{"compound": "Cr3B4", "space_group": "Immm", "system": "-2.4% uniaxial strain along [001], other dimensions held", "method": "PBEsol", "average DOS within approximately ±0.2 eV of the Fermi level [states/eV per atom]": 0.648, "energy difference ΔE with respect to the unstrained lattice [meV/atom]": 9.729, "tension-positive uniaxial stress [GPa]": -16.92}
{"compound": "Co2 Fe5", "space_group": "C2/m", "method": "LDA", "average DOS within approximately ±0.2 eV of the Fermi level [states/eV per atom]": 0.800, "DOS spin polarization near EF [%]": -12.26, "maximum local spin moment [Bohr magnetons]": 2.515}
{"compound": "Ni3Au2Zn3", "space_group": "P-4m2", "system": "+1.5% uniaxial strain along [001]", "method": "WC", "average DOS within approximately ±0.2 eV of the Fermi level [states/eV per atom]": 0.423}
{"compound": "Co3 Rh5", "space_group": "P4/mmm", "method": "LDA", "average DOS within approximately ±0.2 eV of the Fermi level [states/eV per atom]": 1.538, "DOS spin polarization near EF [%]": 2.75, "maximum local spin moment [Bohr magnetons]": 1.224}
{"compound": "Ba2 Fe1 O6 Pt1", "space_group": "Fm-3m", "system": "(110) plane strained biaxially by +1.6%", "method": "OFR2", "average DOS within approximately ±0.2 eV of the Fermi level [states/eV per atom]": 0.458, "DOS spin polarization near EF [%]": -40.77, "maximum local spin moment [Bohr magnetons]": 3.762}
{"compound": "B4 Ni2 Ta1", "space_group": "Immm", "method": "r2SCAN", "average DOS within approximately ±0.2 eV of the Fermi level [states/eV per atom]": 0.368}
{"compound": "Fe1 Ga1 Ir1 Pt1", "space_group": "F-43m", "system": "fixed FeIrNiGa cell", "method": "PBEsol", "average DOS within approximately ±0.2 eV of the Fermi level [states/eV per atom]": 1.017, "⟨vF⟩ [10⁵ m/s]": 2.275, "DOS spin polarization near EF [%]": -76.36, "maximum local spin moment [Bohr magnetons]": 2.825}
{"compound": "Bi1 O2", "space_group": "P42/mnm", "method": "r2SCAN", "average DOS within approximately ±0.2 eV of the Fermi level [states/eV per atom]": 0.360, "ΔE (vs. C2/c phase) [meV/atom]": 87.95}
{"compound": "Co1 Ga2 S4", "space_group": "P-3m1", "method": "rVV10", "average DOS within approximately ±0.2 eV of the Fermi level [states/eV per atom]": 0.241, "DOS spin polarization near EF [%]": 99.94, "arithmetic mean of the Voigt and Reuss shear moduli [GPa]": 22.29, "VRH Young's modulus [GPa]": 57.76, "second-order elastic constant C11 [GPa]": 116.4, "second-order elastic constant C12 [GPa]": 42.25}
{"compound": "Co1 Ge2 V1", "space_group": "P4/nmm", "method": "PBEsol", "average DOS within approximately ±0.2 eV of the Fermi level [states/eV per atom]": 0.748}
{"compound": "Mg2Sc6O", "space_group": "Fm-3m", "system": "at 3 GPa", "method": "r2SCAN", "average DOS within approximately ±0.2 eV of the Fermi level [states/eV per atom]": 0.902}
{"compound": "Fe3 Mn1 Ni3 Pt1", "space_group": "Cm", "system": "+2.4% shear deformation between [010] and [001]", "method": "PBEsol", "remark": "not the ground state", "average DOS within approximately ±0.2 eV of the Fermi level [states/eV per atom]": 1.268, "DOS spin polarization near EF [%]": 0.63, "maximum local spin moment [Bohr magnetons]": 2.516, "energy difference ΔE with respect to the unstrained lattice [meV/atom]": 2.027, "shearing stress [GPa]": 2.365}
{"compound": "Ni1 Pt3", "space_group": "P4/mmm", "system": "[001] axis strained uniaxially by -0.8%", "method": "r2SCAN", "average DOS within approximately ±0.2 eV of the Fermi level [states/eV per atom]": 0.807, "⟨vF⟩ [10⁵ m/s]": 4.891, "DOS spin polarization near EF [%]": -25.47, "maximum local spin moment [Bohr magnetons]": 1.055, "energy difference ΔE with respect to the unstrained lattice [meV/atom]": 0.528, "tension-positive uniaxial stress [GPa]": -1.460}
{"compound": "S2 W3", "space_group": "I4/mmm", "method": "optB88-vdW", "average DOS within approximately ±0.2 eV of the Fermi level [states/eV per atom]": 0.820}
{"compound": "Pb1 U1", "space_group": "Pm-3m", "method": "r2SCAN", "average DOS within approximately ±0.2 eV of the Fermi level [states/eV per atom]": 1.093, "⟨vF⟩ [10⁵ m/s]": 3.250, "DOS spin polarization near EF [%]": 51.02, "maximum local spin moment [Bohr magnetons]": 3.002}
{"compound": "MnFe2", "space_group": "Cmcm", "method": "MS-PBEl", "average DOS within approximately ±0.2 eV of the Fermi level [states/eV per atom]": 1.137}
{"compound": "LaPdAuSn2", "space_group": "P4/nmm", "method": "r2SCAN", "average DOS within approximately ±0.2 eV of the Fermi level [states/eV per atom]": 0.387}
{"compound": "Ta2W3N5", "space_group": "Amm2", "system": "at 10 GPa", "method": "r2SCAN", "average DOS within approximately ±0.2 eV of the Fermi level [states/eV per atom]": 0.362}
{"compound": "S1 Ti1", "space_group": "P-6m2", "system": "+2.4% (11-20) biaxial strain, out-of-plane dimension fixed", "method": "MVS", "average DOS within approximately ±0.2 eV of the Fermi level [states/eV per atom]": 0.160, "⟨vF⟩ [10⁵ m/s]": 2.323}
{"compound": "Cu4 In2 Sb1 Sn1", "space_group": "Pm", "method": "HSE06", "average DOS within approximately ±0.2 eV of the Fermi level [states/eV per atom]": 0.284}
{"compound": "Ga1 Pt3 Y4", "space_group": "Pmm2", "system": "+2% (001) biaxial strain, out-of-plane dimension fixed", "method": "PBEsol", "average DOS within approximately ±0.2 eV of the Fermi level [states/eV per atom]": 0.669, "energy difference ΔE with respect to the unstrained lattice [meV/atom]": 11.04, "average of the two in-plane principal stresses (tension taken as positive) [GPa]": 3.878}
{"compound": "Co1 Ir6 Ru1", "space_group": "P4/mmm", "system": "pressurized to 10 GPa", "method": "r2SCAN", "average DOS within approximately ±0.2 eV of the Fermi level [states/eV per atom]": 1.045}
{"compound": "C1 Ge7", "space_group": "P-43m", "system": "(111) plane strained biaxially by +0.8%", "method": "PBEsol", "average DOS within approximately ±0.2 eV of the Fermi level [states/eV per atom]": 0.093, "energy difference ΔE with respect to the unstrained lattice [meV/atom]": 1.338, "average of the two in-plane principal stresses (tension taken as positive) [GPa]": 1.452}
{"compound": "Pt7 Zr1", "space_group": "Fm-3m", "system": "[111] axis strained uniaxially by +3%", "method": "v2-sregTM", "average DOS within approximately ±0.2 eV of the Fermi level [states/eV per atom]": 0.972}
{"compound": "Ba1 F6 Rh1", "space_group": "R-3m", "method": "vdW-DF", "average DOS within approximately ±0.2 eV of the Fermi level [states/eV per atom]": 0.835, "DOS spin polarization near EF [%]": -96.91, "maximum local spin moment [Bohr magnetons]": 0.635}
{"compound": "Bi1 La3 Lu1 Sb3", "space_group": "Amm2", "system": "(001) plane strained biaxially by -0.75%", "method": "r2SCAN", "average DOS within approximately ±0.2 eV of the Fermi level [states/eV per atom]": 0.094, "energy difference ΔE with respect to the unstrained lattice [meV/atom]": 1.445, "average of the two in-plane principal stresses (tension taken as positive) [GPa]": -0.841}
{"compound": "Ni5MgAs", "space_group": "P4/mmm", "method": "r2SCAN", "average DOS within approximately ±0.2 eV of the Fermi level [states/eV per atom]": 0.859}
{"compound": "β1-Cu3Al", "system": "(110) plane strained biaxially by +0.75%", "method": "r²SCAN+D3(BJ)", "average DOS within approximately ±0.2 eV of the Fermi level [states/eV per atom]": 0.256, "⟨vF⟩ [10⁵ m/s]": 12.26}
{"compound": "Ag1 Cu2 Ni3 Sb2", "space_group": "R3m", "method": "HSE06", "average DOS within approximately ±0.2 eV of the Fermi level [states/eV per atom]": 0.365}
{"compound": "Mo1 Ni5", "space_group": "P-62m", "system": "pressurized to 10 GPa", "method": "OFR2", "average DOS within approximately ±0.2 eV of the Fermi level [states/eV per atom]": 1.100}
{"compound": "Nb2Fe3Ni", "space_group": "R-3m", "system": "spins parallel", "method": "AM05", "average DOS within approximately ±0.2 eV of the Fermi level [states/eV per atom]": 1.027, "DOS spin polarization near EF [%]": 23.64, "maximum local spin moment [Bohr magnetons]": 1.119}
{"compound": "Co2Sn3", "space_group": "P63/mmc", "method": "PBEsol", "average DOS within approximately ±0.2 eV of the Fermi level [states/eV per atom]": 0.738}